When TaMoC$_{2}$ (#123) is calculated with DFT-PBE, the lowest optical-branch frequency at the BZ center (negative for an imaginary mode) is 143.3 1/cm.